Computed values

rearranged form of fluorinated α-Al2O3(1-102), with terminal F and bridging F, after replacing 4.9 O per nm² by 2 F each, removal of one surface atom as AlF3(g), 1.22 nm² cell / r²SCAN+rVV10 (remark: not checked against measurements; a rebuilt layer, which a real surface needn't reach; an upper bound) / removal energy (at the easiest site found, with any ligands taken from the surface) 3.74 eV